* LiIn(CN2)2 [Pbcn]: r2SCAN magnetic moment per atom 0.00 μ_B/atom
* Se4Tl2Zn (110) [P1, triclinic]: HSE06, with the vacuum from r2SCAN+rVV10 HSE06-calculated ionization energy (IE) 5.13 eV, EA (HSE06, most stable surface) 3.90 eV
* Cu2P2Th (10-12) [P-3m1, trigonal]: r2SCAN+rVV10 specific surface energy 1.01 J m-2
* SiC: 4H-SiC with 2 N and 1 Si added, structure e8b497: PBEsol energy relative to the starting structure -4.52 eV